| Formula | Space group | System | Theory | Remark | Trap level Et − Ev (+3/+2) [eV] | Trap depth Ec − Et (+3/+2) [eV] | Trap level Et − Ev (+2/+1) [eV] | Trap depth Ec − Et (+2/+1) [eV] |
|---|---|---|---|---|---|---|---|---|
| Cu₂MgO₄ | I4₁/a, No. 88 | interstitial Cu (Cuᵢ) | r²SCAN with HSE06 band edges | further charges may be stable | 0.39 | 1.73 | 1.29 | 0.83 |